Simulation summary

Au3Zn (Cmce) by GGA-PBE -> formation energy per atom -0.1 eV atom⁻¹
monoclinic intermetallic Sr3PtCd5 (C2) by r²SCAN -> formation energy per atom -0.5 eV atom⁻¹